The (100) surface of In5N4As [Imm2] (7.3 Å film) was studied in DFT (PBE), where its mean distance to the closest neighbouring atom equals 2.186 Å, its slab thickness between the outermost nuclei equals 7.275 Å and its separation of the closest pair of atoms equals 2.097 Å.

A substitutional lead impurity at the titanium site (Pb<sub>Ti</sub>) (site 2 of 2) in HfTi<sub>2</sub>TaSi<sub>8</sub> [Pm] (site fraction 1/4) was studied in DFT (PBEsol), where its substitution energy E<sub>sub</sub> equals 5.75 eV.

Within hybrid DFT (HSE06), the (11-20) face of InAlSbBi [R3m] (6.9-Å-thick slab) is found to have a conduction band minimum below the vacuum level of 4.33 eV.

Within DFT (r2SCAN), the (11-20) surface of Sc3AlN4 [R-3m] (6.2 Å film) is found to have a mean distance to the closest neighbouring atom of 2.000 Å, a slab thickness between the outermost nuclei of 4.635 Å and a separation of the closest pair of atoms of 1.874 Å.